DFT results

Task: estimate the HSE06 on r2SCAN geometries result for an In atom (bonded to 5 O at 2.13 to 2.19 Å) in In-Ga-Zn oxide (amorphous, 3:1:2 metal atomic ratio) (undefected host, quenched structure no. 6) (remark: such values missed their lab check, which had only other elements; a learned potential made the glass).
Answer: C_Q(¹¹⁵In) 224 MHz

Q: What does LAK on r2SCAN geometries give for an In atom (bonded to 5 O; 3.68 Å from the defect) at an O vacancy (charge 0; the missing O was bonded to 1 Ga and 2 Zn; nearest metals Ga at 1.6 Å, Zn at 1.7 Å, Zn at 2.1 Å, Zn at 2.9 Å and Ga at 3.0 Å) in amorphous InGaZnO4 of low density (5.24 g/cm³) (remark: such values missed their lab check, which had only other elements; a learned potential made the glass; includes a lasting rearrangement of the glass)?
A: The C_Q(¹¹⁵In) is 98 MHz.

Task: estimate the HSE06 on r2SCAN geometries result for an In atom (bonded to 6 O at 2.03 to 2.22 Å) in In-Ga-Zn oxide (amorphous, 2:1:1 metal atomic ratio) (undefected host, quenched structure no. 3) (remark: such values missed their lab check, which had only other elements; a learned potential made the glass).
Answer: C_Q(¹¹⁵In) -123 MHz

Task: estimate the HSE06 on r2SCAN geometries result for an In atom (bonded to 5 O at 2.04 to 2.42 Å) in amorphous In2O3 (defect-free, quenched sample 2) (remark: such values missed their lab check, which had only other elements; a learned potential made the glass).
Answer: C_Q(¹¹⁵In) 123 MHz

Q: What does HSE06 on r2SCAN geometries give for an In atom (with a share of the trapped electrons; neighbours O at 2.11, 2.14, 2.24, 2.29 and 2.31 Å; nearest metal In at 2.88 Å; 1.91 Å from the defect) at an O vacancy (charge 0; the missing O was bonded to 3 In; nearest metals In at 1.3 Å, In at 1.9 Å, In at 2.5 Å, In at 3.6 Å and In at 3.6 Å) in In-Ga-Zn oxide (amorphous, 10:1:1 metal atomic ratio) (remark: such values missed their lab check, which had only other elements; a learned potential made the glass; includes a lasting rearrangement of the glass)?
A: The C_Q(¹¹⁵In) is -219 MHz and the η (EFG) is 0.64.